{"formula": "orthorhombic CuInHfS3", "sg": "#63", "case": "(010) surface", "xc": "DFT-r2SCAN", "ionization potential (IP) [eV]": 4.6}
{"formula": "tetragonal HfTaCN", "sg": "#123", "xc": "DFT-r2SCAN", "formation energy [eV atom⁻¹]": -1.2}
{"formula": "trigonal barium metaantimonate (BaSb2O6)", "sg": "#162", "xc": "DFT-r2SCAN", "modulus of rigidity (G) [GPa]": 44, "elastic modulus (E) [GPa]": 114}
{"formula": "MoBO3", "sg": "Cmcm", "xc": "r2SCAN+U", "remark": "without scattering by spins", "κ_L along a at 300 K (BTE, r2SCAN+U) [W/(m·K)]": 32.39, "κ_lat,b (300 K, BTE, r²SCAN+U) [W/(m·K)]": 27.82, "κ_L along c at 300 K (r2SCAN+U, phonon BTE) [W/(m·K)]": 32.27, "maximum directional κ_L at 300 K from the r2SCAN+U phonon Boltzmann transport equation [W/(m·K)]": 32.39, "κ_l,avg (300 K, isotopically pure, BTE, r²SCAN+U) [W/(m·K)]": 33.00}
{"formula": "tetragonal K5Sr2O2", "sg": "#121", "xc": "DFT-r2SCAN", "formation energy [eV atom⁻¹]": -1.3}
{"formula": "rhombohedral La2Ge2Te", "sg": "#166", "xc": "r2SCAN+rVV10", "calculated E_g [eV]": 0.0}
{"formula": "tetragonal Ca6BiS2ClF10", "sg": "#107", "case": "(001) surface", "xc": "r2SCAN+rVV10", "surface energy γ [J m-2]": 0.2}
{"formula": "YNiBe2", "sg": "R-3m", "xc": "DFT-r2SCAN", "total magnetic moment per atom [μB per atom]": 0.0}
{"formula": "tetragonal Ag4MoO5", "sg": "#82", "xc": "r2SCAN+U", "formation energy [eV atom⁻¹]": -0.9}
{"formula": "cubic K6Mg3As4S12", "sg": "#215", "case": "(310) surface", "xc": "DFT-r2SCAN", "remark": "perhaps lowered by a distortion", "surface energy γ [J m-2]": 0.1}
{"formula": "orthorhombic CaNi2O4", "sg": "#62", "xc": "r2SCAN+U", "crystallographic density D_x [g cm⁻³]": 5.33, "energy relative to the most stable decomposition products [meV atom⁻¹]": 10, "DOS at E_F [per eV per atom]": 0.28}
{"formula": "monoclinic LiCuAs3P", "sg": "#4", "xc": "DFT-HSE06", "calculated E_g [eV]": 1.2}
{"formula": "hexagonal YZnAl", "sg": "#194", "case": "(11-28) surface", "xc": "DFT-r2SCAN", "work function φ [eV]": 3.6}
{"formula": "tetragonal Ta2Ni2InGa", "sg": "#115", "xc": "DFT-r2SCAN", "modulus of rigidity (G) [GPa]": 93, "elastic modulus (E) [GPa]": 235}
{"formula": "RbTlCdSe3", "sg": "Cmcm", "xc": "r2SCAN+rVV10", "formation energy [eV atom⁻¹]": -0.7}
{"formula": "2H-molybdenum(IV) selenide", "sg": "#194", "xc": "G₀W₀@r2SCAN (with r2SCAN's spin-orbit coupling added)", "calculated smallest direct gap from G0W0 with spin-orbit coupling [eV]": 1.70, "calculated E_g,dir − E_g (G0W0+SOC) [eV]": 0.36}
{"formula": "cubic Zr4O7F", "sg": "#215", "xc": "DFT-r2SCAN", "remark": "the magnetic order is undecided", "largest atomic magnetic moment [μ_B]": 0.11, "magnetization [T]": 0.08, "magnitude of the spin polarisation P at the Fermi energy [%]": 90}
{"formula": "hexagonal Ta2IrAl3", "sg": "#194", "case": "gap: HSE06", "xc": "PBEsol, with independent particles", "film thickness required to reach an optical density of 3 at 193 nm [nm]": 48, "n_film(193 nm)": 2.04, "k (film, λ = 193 nm)": 2.18}
{"formula": "trigonal Ba10HgPtV6O24", "sg": "#143", "xc": "r2SCAN+U", "formation energy [eV atom⁻¹]": -2.9}
{"formula": "ScInTe3", "sg": "Cmc21", "xc": "HSE06, with r2SCAN's spin-orbit correction", "calculated photodiode band gap [eV]": 0.90}
{"formula": "orthorhombic ScAl3N4", "sg": "#38", "xc": "DFT-r2SCAN", "V/N [Å³/atom]": 11}
{"formula": "tetragonal CaY4PtAu9", "sg": "#107", "xc": "DFT-r2SCAN", "ρ × λ [10⁻¹⁶ Ω m²]": 18.2, "ρλ figure of merit along the optimum axis [10⁻¹⁶ Ω m²]": 16.7, "resistivity–mean free path product along the least favorable axis [10⁻¹⁶ Ω m²]": 22.2, "spin polarization of the current (negative for minority spin) [%]": 0.00}
{"formula": "orthorhombic NbMoO4", "sg": "#60", "xc": "r2SCAN+U", "crystallographic density D_x [g cm⁻³]": 6.03, "energy relative to the most stable decomposition products [meV atom⁻¹]": 40}
{"formula": "tetragonal AgCuInGaTe4", "sg": "#82", "xc": "strained cells' stresses (r2SCAN+rVV10)", "input longitudinal modulus for the AMSET calculation [GPa]": 77}